Calculated properties

crystal  system  theory  remark  distance from the N atom to its nearest neighbour, In (charge -1) [Å]  displacement of the N atom from the lattice site (charge -1) [Å]
bixbyite In2O3  nitrogen-for-oxygen substitution  r2SCAN  this charge state isn't settled  2.09  0.02